1. Si5C in P3m1, -1.6% biaxial strain in the (0001) plane: DFT (PBEsol) volume 16.2 Å³/atom
2. BiNbO4 in C2: HSE06+BSE median ħω of optical transitions 6.131 eV
3. AgAlZr2 in Cmmm, no. 65: WC theoretical band-gap energy 0.00 eV
4. Se3TeTiW in P3m1, no. 156, (0001)-plane biaxial strain: -3%: r²SCAN+D3(BJ) volume 21.3 Å³/atom
5. Bi2Ca2SSr2 in I4/mmm, no. 139, -3% [001] uniaxial strain: HSE06 hybrid DFT theoretical band-gap energy 1.08 eV
6. ordered Cd0.5Zn0.5S0.25Se0.75 in P3m1, no. 156: DFT (PBEsol) (remark: without LO-TO splitting) highest phonon wavenumber at q = 0 (without LO–TO splitting) 310 1/cm
7. Ca2SSe in R-3m: DFT (PBEsol) volume 23.8 Å³/atom
8. atokite (Pd3Sn), (111)-plane biaxial strain: -0.75%: PET-OMAD-S (machine-learned potential) (remark: without LO-TO splitting) highest phonon wavenumber at q = 0 (without LO–TO splitting) 211 1/cm
9. gallium vanadate (GaVO4) in Cmcm, no. 63: r²SCAN+D3(BJ) volume 11.3 Å³/atom
10. ordered Hf0.2Zr0.8S0.6Se1.4 in P3m1, no. 156, +2% [11-20] uniaxial strain: CHGNet 0.3.0+D3(BJ) (machine-learned potential) (remark: without LO-TO splitting) highest phonon wavenumber at q = 0 (without LO–TO splitting) 286 1/cm
11. Nb3Pd in Pm-3n, no. 223: TM volume 17.1 Å³/atom
12. Ag2Cu3Ta in P4mm, no. 99: DFT (PBEsol) lowest zone-centre optic mode frequency (negative when imaginary) 75.72 1/cm
13. Hf2SbTi in P4/mmm, no. 123: r2SCAN meta-GGA formation energy from the elements -0.35 eV per atom
14. Ag3Cu2 in C2/m, no. 12: r2SCAN meta-GGA average distance between Ag and its 12 nearest neighbours 2.779 Å
15. HfTi2GeO8 in P2/m: r2SCAN meta-GGA volume 10.7 Å³/atom
16. MnNbO7Sc2 in Cm, no. 8: DFT (PBEsol) ΘD (elastic) 469.5 K
17. ordered Mo0.75W0.25N2 in P-6m2, no. 187: optB86b-vdW reciprocal of the direction-averaged inverse hole effective mass 0.441 m0, alloy formation enthalpy from the P-6m2 parent compounds MoN2 and WN2 -0.447 meV/atom
18. ordered GaTe0.75Se0.25 in P3m1, no. 156, strained +0.75% in shear between [0001] and [11-20]: HSE06+D3 theoretical band-gap energy 1.10 eV
19. dihafnium nitride (Hf2N) in Pnnm, no. 58: MACE-MPA-0 (machine-learned potential) volume 15.4 Å³/atom
20. Al2GaTe3 in C2/m, no. 12: HSE06+D3(BJ) volume 29.1 Å³/atom
21. NbO6Pb2Ti in P4/mmm, no. 123: r²SCAN+rVV10 N(E) within ~0.2 eV of EF 0.237 states/eV per atom
22. ordered ZrTe0.5S0.5 in Pmc21, no. 26: DFT-LDA N(E) within ~0.4 eV of EF 0.501 states/eV per atom
23. Al2GaMn6Si3 in Immm, no. 71: DFT (PBEsol) density ρ 6.268 g cm⁻³, mean nearest-neighbour distance 2.513 Å, lattice parameter a 3.728 Å, lattice constant b 6.808 Å, cell parameter along the c axis 11.22 Å, average distance between Al and its 12 nearest neighbours 2.563 Å
24. PtSe8Ti3 in P-3m1, no. 164: rVV10 theoretical band-gap energy 0.00 eV